Simulation summary

r²SCAN gives Tb2PtCu [P21/m] a volume of 21.8 Å³/atom. r²SCAN+rVV10 predicts that Rb₂CuBr₅ (rubidium copper bromide) [P4/mmm, no. 123] has a volume of 32.3 Å³/atom. r²SCAN gives MnPt2Se6 [C2/m] a volume of 20.9 Å³/atom. HSE06 gives La2MgSnO6 [P21/c] a volume of 12.9 Å³/atom. r²SCAN gives the Ba-Pt-In compound BaPt₂In₅ [Immm, no. 71] a volume of 24.5 Å³/atom. HSE06 gives Sc₂OSe₂ [Pnma, no. 62] a volume of 19.7 Å³/atom. r²SCAN predicts that the La-Sn compound La₃Sn₄ [Cmcm, no. 63] has a volume of 31.3 Å³/atom. rev-vdW-DF2 predicts that Ba5YO6 [C2/m] has a volume of 19.4 Å³/atom. r²SCAN+rVV10 predicts that CuZn₃Te₄ (copper zinc telluride) [P-43m, no. 215] has a volume of 27.1 Å³/atom. r²SCAN gives the Mg-Pt-Ga compound MgPt₃Ga₃ [R-3, no. 148] a volume of 16.3 Å³/atom. r²SCAN predicts that the Zn-Al compound ZnAl₃ [Pm-3m, no. 221] has a volume of 15.7 Å³/atom. r²SCANh predicts that MgSnO₃ (magnesium tin oxide) [R3c, no. 161] has a volume of 11.0 Å³/atom.